In8Sb3PAs4 (R3m) by RPBE (remark: doubtful: it includes the strain energy of another functional's geometry) → energy of mixing from In2PAs and In2SbAs in the R3m structure 10.10 meV/atom